| crystal | case | functional | remark | result |
|---|---|---|---|---|
| amorphous InGaZnO4 (cooled at 270 K/ps) | Zn atom (bonded to 4 O; 3.86 Å from the defect) at an O vacancy (charge 0; the missing O was bonded to 2 In and 1 Ga; nearest metals In at 1.0 Å, In at 2.2 Å, Ga at 2.9 Å, Ga at 3.4 Å and Zn at 3.7 Å) | r2SCAN meta-GGA | such values missed their lab check; a learned potential made the glass; the structure isn't a minimum in HSE06 | electric quadrupole interaction constant C_Q(⁶⁷Zn) -22.5 MHz; EFG tensor asymmetry 0.50 |
| amorphous In-Ga-Zn-O (In:Ga:Zn = 1:1:4) | Zn atom (bonded to 4 O; 2.37 Å from the defect) at interstitial H (charge +1; as a hydroxyl; nearest metals Zn at 2.4 Å, Zn at 2.4 Å, Zn at 2.5 Å, Zn at 2.7 Å and Zn at 2.8 Å) | HSE06 on r2SCAN geometries | such values missed their lab check; a learned potential made the glass | electric quadrupole interaction constant C_Q(⁶⁷Zn) -28.9 MHz |